Computed values

At the r2SCAN level, Zn2HgPbS4 (space group R3m) (remark: without LO-TO splitting) shows a highest Γ-point phonon frequency of 325 cm-1.

At the HSE06+D3(BJ) level, GaAuSSe (space group P6_3mc) (remark: without LO-TO splitting) shows a highest Γ-point phonon frequency of 325 cm-1.